| compound | space group | system | method | remark | result |
|---|---|---|---|---|---|
| BaNiO₂ | - | (100)-oriented film, about 14 Å thick, with selenium in place of the outermost oxygen | vdW-DF-cx | doubtful | vacuum work function 3.50 eV |
| PdV<sub>2</sub>Te<sub>6</sub> | C2/m | freestanding sheet, 2-layer-thick film | HSE06+D3(BJ) | - | average DOS within approximately ±0.2 eV of the Fermi level 0.195 states/eV per atom; spin polarization near the Fermi level 2.69 %; highest spin magnetic moment among all atomic sites 1.874 μ_B |
| Zr2CoGe | P21/m | (100) surface, 10.1 Å film | HSE | - | vacuum work function 3.43 eV |
| KCuSe | P6<sub>3</sub>/mmc | bromine-on-selenium substitution (BrSe), 1/8 substitution | HSE | doubtful | calculated largest eigenvalue gap in the neighborhood of the Fermi level 0.832 eV |
| Ba<sub>3</sub>SnN(11-20) surface | P6<sub>3</sub>/mmc | film thickness 11.3 Å | HSE | doubtful: it includes the strain energy of another functional's geometry | γ<sub>surf</sub> 0.46 J m-2 |
| La<sub>5</sub>GaAl<sub>2</sub> | I4/mcm | neutral aluminum vacancy defect (VAl), 32 atoms/cell | r²SCAN | - | average DOS within approximately ±0.4 eV of the Fermi level 1.025 states/eV per atom |
| PbCdSnTe3 | Imm2 | - | LDA | - | average DOS within approximately ±0.2 eV of the Fermi level 0.207 states/eV per atom |
| Zr<sub>2</sub>Nb<sub>2</sub>C<sub>3</sub>(001) surface | C2/m | film thickness 5.3 Å | PET-OMAD-S (machine-learned potential) | - | γ<sub>surf</sub> 2.12 J m-2 |
| EuRh<sub>2</sub>Ge<sub>2</sub>(100) surface | I4/mmm | film thickness 8.2 Å | HSE | - | average DOS within approximately ±0.2 eV of the Fermi level 0.322 states/eV per atom; spin polarization near the Fermi level 11.35 %; highest spin magnetic moment among all atomic sites 6.994 μ_B |
| FeNi<sub>2</sub>(10-10) surface | P-62m | film thickness 11.7 Å | r²SCAN | - | magnetic moment per atom 1.40 μB per atom |
| Ru<sub>3</sub>Co<sub>3</sub>Ni<sub>2</sub>Al<sub>4</sub> | P2/m | palladium-on-cobalt substitution (PdCo) (8-fold site), doped with 16.7% palladium | GGA-PBEsol | - | cell parameter a 6.406 angstrom; cell length b 2.919 angstrom; lattice parameter c 8.143 angstrom; doped-site bond distance d<sub>avg</sub>, averaged over the 8 nearest neighbours 2.521 angstrom; relative change in mean atomic volume 1.710 % |
| Zr<sub>2</sub>MnZn | P4/mmm | neutral zinc vacancy defect (VZn), 32 atoms per supercell, pure elements as reference | MS-PBEl | doubtful: it includes the strain energy of another functional's geometry | formation enthalpy 1.56 eV |
| CaInO2Cl | C2/m | (100) surface, 21.6 Å film | HISS | - | CBM depth below vacuum 3.65 eV |
| delafossite CuGaO<sub>2</sub> | - | molybdenum-on-gallium substitution (MoGa), doped with 25% molybdenum | PBEsol+DMFT | - | maximum dynamically screened moment of a d shell in the paramagnetic state 2.760 μ_B; maximum instantaneous local moment of a d shell 2.928 μ_B |
| LaPTe | - | (010) thin film, about 8 Å thick, orientation given in the ordered crystal's axes, with selenium in place of the outermost tellurium | GGA-PBEsol | - | avg. NN distance r<sub>NN</sub> 2.661 angstrom; thickness excluding van der Waals radii 6.525 angstrom; separation between a replacement atom and the closest atom in the rest of the thin film 2.871 angstrom |
| delafossite CuAlO<sub>2</sub> | R-3m | antimony-on-copper substitution (SbCu), 1/13 substitution | r²SCAN | - | substitutional energy 1.36 eV |
| PdTa<sub>2</sub>Te<sub>6</sub> | C2/m | freestanding sheet, 2-layer-thick film | r2SCAN+rVV10 | - | energy of cleavage 0.38 J m-2 |
| V3PO7 | R3m | (11-20) surface, 8.0 Å film | HSE | - | valence band maximum below the vacuum level 5.80 eV |
| fluorite-type AuAl<sub>2</sub> | - | tin-on-gold substitution (SnAu), doped with 7.69% tin | r²SCAN | - | average DOS within approximately ±0.4 eV of the Fermi level 0.247 states/eV per atom |
| SbSe | C2/m | freestanding sheet, 1 layer thick | HSE06+D3(BJ) | doubtful: it includes the strain energy of another functional's geometry | formation energy 0.04 eV per atom |
| Ru<sub>5</sub>Pt<sub>4</sub> | I4/mmm | - | PET-OMAD-S (machine-learned potential) | - | elastic constant C<sub>44</sub> 178.9 GPa; Poisson's ratio (Hill) 0.268; aggregate compressional wave velocity V<sub>P</sub> 5.498 km s⁻¹; isotropic aggregate V<sub>S</sub> 3.095 km s⁻¹; Θ<sub>D</sub> (elastic) 424.9 K |
| Ru<sub>2</sub>IrCo<sub>4</sub> | R3m | - | GGA-PBEsol | without LO-TO splitting | highest phonon wavenumber at q = 0 (without LO–TO splitting) 282 cm⁻¹ |
| CsC(010) surface | Pnma | film thickness 9.8 Å | vdW-DF2 | doubtful: the cells may differ in a second way, such as a distortion that only some of them made, so their differences needn't come from the stated change | CBM depth below vacuum 1.52 eV |
| ZnRe2O8 | P-3m1 | sheet, 1 layer | rev-vdW-DF2 | - | CBM depth below vacuum 4.97 eV |
| V<sub>2</sub>Sn(110) surface | I4/mmm | film thickness 11.4 Å | LDA | - | vacuum work function 4.50 eV |
| Fr2AgF6 | Fm-3m | Hg substituting for Ag, 1 in 4 | OFR2 | doubtful: a missing or small moment may come from starting with too little spin, or none | average DOS within approximately ±0.4 eV of the Fermi level 0.603 states/eV per atom |
| PtGeTe(010) surface | Pca2<sub>1</sub> | film thickness 12.6 Å | HSE03 | doubtful: it includes the strain energy of another functional's geometry | γ<sub>surf</sub> 0.57 J m-2 |
| SrSbO<sub>3</sub> | C2/m | - | r²SCAN | doubtful | hole eff. mass (directional harmonic avg.) 0.822 m0 |
| ZrTa<sub>8</sub>Nb<sub>2</sub> | - | (001) thin film, with a thickness of about 7 Å, orientation given in the ordered crystal's own axes | HSE | - | vacuum work function 3.84 eV |
| Heusler TiCu<sub>2</sub>Al(110) surface | - | film thickness 4.2 Å | r2SCAN+D3(BJ) | - | average DOS within approximately ±0.2 eV of the Fermi level 0.881 states/eV per atom |
| NiAl<sub>2</sub>O<sub>4</sub> | I4<sub>1</sub>/amd | vanadium-on-aluminum substitution, 1/8 substitution | GGA-PBEsol | doubtful | substitutional energy 1.62 eV |
| CoAl<sub>5</sub>(11-20) surface | P-3m1 | film thickness 8.4 Å | v2-sregTM | doubtful | vacuum work function 4.06 eV |